Simulation summary

[a calculation of the electrons' pair interaction (RPA screening on LDA's bands)] La2MoN3 [Immm]: electron-electron repulsion parameter μ = 0.31